First-principles data

- amorphous In-Ga-Zn-O (In:Ga:Zn = 1:3:6), Ga atom (bonded to 5 O; 3.73 Å from the defect) at an O vacancy holding one H (charge -1; as H on metal; the missing O was bonded to 2 Ga and 2 Zn; nearest metals Ga at 1.3 Å, Zn at 1.8 Å, Zn at 2.0 Å, Zn at 3.1 Å and Ga at 3.6 Å): LAK on r²SCAN geometries (remark: such values missed their lab check; a learned potential made the glass; metals trap two of the electrons, and in HSE06 such forms are almost never as stable as charge +1; includes a lasting rearrangement of the glass) ⁷¹Ga C_Q 8.3 MHz
- InGaZnO4 in a low-density amorphous state at 4.75 g/cm³, Ga atom (bonded to 4 O; 3.74 Å from the defect) at interstitial H (charge -1; as a hydroxyl; nearest metals Zn at 2.4 Å, In at 2.7 Å, In at 2.8 Å, Zn at 2.9 Å and In at 2.9 Å): r2SCAN meta-GGA (remark: such values missed their lab check; a learned potential made the glass; metals trap two of the electrons, and in HSE06 such forms are almost never as stable as charge +1; includes a lasting rearrangement of the glass) ⁷¹Ga C_Q 8.8 MHz, quadrupole asymmetry parameter η 0.47
- non-crystalline In-Ga oxide of metal composition In:Ga = 1:2, Ga atom (bonded to 4 O; 3.34 Å from the defect) at interstitial H (charge +1; as a hydroxyl; nearest metals Ga at 2.5 Å, Ga at 2.5 Å, Ga at 2.7 Å, Ga at 3.3 Å and Ga at 3.5 Å): LAK on r²SCAN geometries (remark: such values missed their lab check; a learned potential made the glass) ⁷¹Ga C_Q 29.1 MHz
- amorphous In-Ga-Zn-O (In:Ga:Zn = 2:2:1), Ga atom (bonded to 4 O at 1.82 to 1.89 Å), pristine structure from quench run 5: HSE06 on r²SCAN geometries (remark: such values missed their lab check; a learned potential made the glass) ⁷¹Ga C_Q 15.8 MHz
- amorphous In-Ga-Zn-O (In:Ga:Zn = 1:1:2), Ga atom (bonded to 4 O; 3.21 Å from the defect) at an O vacancy holding one H (charge +1; as H on metal; the missing O was bonded to 1 Ga and 2 Zn; nearest metals Zn at 1.7 Å, Zn at 1.8 Å, Ga at 2.6 Å, Zn at 3.1 Å and Ga at 3.2 Å): LAK on r²SCAN geometries (remark: such values missed their lab check; a learned potential made the glass) ⁷¹Ga C_Q 13.8 MHz
- non-crystalline Ga-Zn oxide of metal composition Ga:Zn = 2:1, Ga atom (bonded to 4 O at 1.83 to 1.91 Å) (the lower in coupling of 2 such), pristine structure from quench run 2: r²SCAN with semicore states (remark: such values missed their lab check; a learned potential made the glass) ⁷¹Ga C_Q -23.2 MHz
- amorphous Ga2O3, Ga atom (bonded to 4 O at 1.76 to 1.91 Å), defect-free, quenched sample 3: HSE06 on r²SCAN geometries (remark: such values missed their lab check; a learned potential made the glass) ⁷¹Ga C_Q 21.2 MHz
- amorphous In-Ga-Zn oxide (In:Ga:Zn = 2:1:2), Ga atom (bonded to 4 O; 3.69 Å from the defect) at an O vacancy holding two H (charge 0; as two H on metals; the missing O was bonded to 1 In, 1 Ga and 2 Zn; nearest metals Zn at 2.0 Å, Zn at 2.0 Å, Ga at 2.5 Å, In at 2.8 Å and Zn at 3.1 Å): LAK on r²SCAN geometries (remark: such values missed their lab check; a learned potential made the glass; includes a lasting rearrangement of the glass) ⁷¹Ga C_Q -22.2 MHz
- non-crystalline Ga-Zn oxide of metal composition Ga:Zn = 5:1, Ga atom (bonded to 4 O; 3.76 Å from the defect) at interstitial H (charge -1; as a hydroxyl; nearest metals Ga at 2.5 Å, Ga at 2.6 Å, Ga at 2.6 Å, Ga at 2.7 Å and Ga at 2.8 Å): HSE06 on r²SCAN geometries (remark: such values missed their lab check; a learned potential made the glass; metals trap two of the electrons, and in HSE06 such forms are almost never as stable as charge +1) ⁷¹Ga C_Q -26.0 MHz
- non-crystalline In-Ga oxide of metal composition In:Ga = 3:1, Ga atom (bonded to 4 O; 3.52 Å from the defect) at an O vacancy holding one H (charge +1; as H on metal; the missing O was bonded to 1 In and 2 Ga; nearest metals Ga at 1.7 Å, In at 2.2 Å, Ga at 2.4 Å, Ga at 2.7 Å and Ga at 3.5 Å): r2SCAN meta-GGA (remark: such values missed their lab check; a learned potential made the glass) ⁷¹Ga C_Q -13.9 MHz, quadrupole asymmetry parameter η 0.88
- amorphous In-Ga-Zn oxide (In:Ga:Zn = 1:2:1), Ga atom (bonded to 4 O; 3.90 Å from the defect) at an O vacancy (charge +2; the missing O was bonded to 2 Ga and 1 Zn; nearest metals Zn at 2.2 Å, Ga at 2.3 Å, Ga at 2.3 Å, Ga at 3.0 Å and Ga at 3.2 Å): r2SCAN meta-GGA (remark: such values missed their lab check; a learned potential made the glass) ⁷¹Ga C_Q 20.0 MHz, quadrupole asymmetry parameter η 0.76
- amorphous In-Ga-Zn-O (In:Ga:Zn = 1:3:2), Ga atom (bonded to 5 O; to 4 O without the defect; 3.78 Å from the defect) at interstitial H (charge -1; as H on metal; nearest metals Zn at 1.7 Å, Zn at 1.7 Å, Zn at 2.4 Å, Zn at 3.1 Å and In at 3.1 Å): LAK on r²SCAN geometries (remark: such values missed their lab check; a learned potential made the glass; usually not the lowest form at this charge) ⁷¹Ga C_Q 9.7 MHz
- non-crystalline In-Ga oxide of metal composition In:Ga = 1:1, Ga atom (bonded to 6 O; 2.77 Å from the defect) at interstitial H (charge +1; as a hydroxyl; nearest metals Ga at 2.4 Å, In at 2.7 Å, Ga at 2.8 Å, In at 2.9 Å and In at 3.1 Å): r2SCAN meta-GGA (remark: such values missed their lab check; a learned potential made the glass; includes a lasting rearrangement of the glass) ⁷¹Ga C_Q -24.9 MHz, quadrupole asymmetry parameter η 0.61
- amorphous In-Ga-Zn-O (In:Ga:Zn = 4:2:3), Ga atom (bonded to 4 O; 3.24 Å from the defect) at interstitial H (charge +1; as a hydroxyl; nearest metals Zn at 2.5 Å, In at 2.6 Å, In at 2.9 Å, In at 3.1 Å and Ga at 3.2 Å): r2SCAN meta-GGA (remark: such values missed their lab check; a learned potential made the glass) ⁷¹Ga C_Q 16.1 MHz, quadrupole asymmetry parameter η 0.62
- amorphous In-Ga-Zn-O (In:Ga:Zn = 10:1:1), Ga atom (bonded to 4 O; 3.60 Å from the defect) at an O vacancy (charge +2; the missing O was bonded to 3 In; nearest metals In at 2.3 Å, In at 2.5 Å, In at 3.0 Å, In at 3.2 Å and In at 3.5 Å): HSE06 on r²SCAN geometries (remark: such values missed their lab check; a learned potential made the glass) ⁷¹Ga C_Q 16.6 MHz
- amorphous In-Ga-Zn-O (In:Ga:Zn = 1:4:1), Ga atom (bonded to 4 O; 3.68 Å from the defect) at an O vacancy holding one H (charge +1; as H on metal; the missing O was bonded to 3 Ga; nearest metals Ga at 1.8 Å, Ga at 2.0 Å, Ga at 2.1 Å, Ga at 2.8 Å and Ga at 3.4 Å): r2SCAN meta-GGA (remark: such values missed their lab check; a learned potential made the glass) ⁷¹Ga C_Q 16.5 MHz, quadrupole asymmetry parameter η 0.65
- amorphous In-Ga-Zn-O (In:Ga:Zn = 2:1:3), Ga atom (bonded to 4 O; 3.44 Å from the defect) at an O vacancy (charge +2; the missing O was bonded to 1 In, 1 Ga and 2 Zn; nearest metals Zn at 2.1 Å, Zn at 2.2 Å, In at 2.4 Å, Ga at 2.5 Å and In at 3.0 Å): HSE06 on r²SCAN geometries (remark: such values missed their lab check; a learned potential made the glass) ⁷¹Ga C_Q 25.2 MHz
- amorphous In-Ga-Zn-O (In:Ga:Zn = 4:1:1), Ga atom (bonded to 5 O; 3.95 Å from the defect) at an O vacancy holding one H (charge +1; as H on metal; the missing O was bonded to 3 In and 1 Ga; nearest metals In at 2.1 Å, Ga at 2.2 Å, In at 2.3 Å, In at 2.7 Å and Zn at 3.0 Å): LAK on r²SCAN geometries (remark: such values missed their lab check; a learned potential made the glass) ⁷¹Ga C_Q 10.1 MHz